Calculated properties

InGa3Al2Sb6 in Cm, -2.4% uniaxial strain along [010], other dimensions held by DFT-PBEsol => strain energy 5.330 meV atom⁻¹, uniaxial tensile stress (negative in compression) -2.369 GPa
HfTaGeO₆ in Imm2, at p = 10 GPa by DFT-PBEsol => near-Fermi-level density of states (DOS, window half-width ≈ 0.2 eV) 0.094 states/eV per atom
LiMnAsO₄ in Pnma, +1% [001] uniaxial strain, lateral dimensions fixed by DFT-PBE (remark: not the ground state) => electron effective mass m* 0.42 m₀
Ru₄CuAl₅ in P-6m2 by DFT (LDA) => near-Fermi-level density of states (DOS, window half-width ≈ 0.2 eV) 0.490 states/eV per atom
fcc Au by revPBE => c44 23.44 GPa, Poisson's ratio νH in the Hill approximation 0.437, longitudinal sound speed in the polycrystalline material 2.887 km/s, S-wave velocity of the polycrystalline material 0.966 km/s, ΘD (elastic) 124.1 K; vs experimental value: C44 42 GPa (cubic, single crystal, 296.5 K), Poisson's ratio 0.424 (fcc (A1)), longitudinal speed of sound 3281 m/s (fcc, 293 K), transverse speed of sound 1.2 km/s (approximate), Debye temperature 165 K (fcc, 0 K, calorimetric)
MgCd₂O₃ in Cmc2₁ by CHGNet 0.3.0 (machine-learned potential) => mean atomic volume 14.5 Å3/atom
HgZnS₂ in P3m1 by PET-OMAD-S (machine-learned potential) (remark: without LO-TO splitting) => highest Γ-point phonon frequency 324 cm-1
KScHf₂O₆ in I-42m by DFT-PBE => mean atomic volume 12.7 Å3/atom